Ca$_4$SeSF$_4$ in #12 by SCAN+rVV10 -> energy of mixing from Ca2SF2 and Ca2SeF2 in the P-3m1 structure 4.299 meV/atom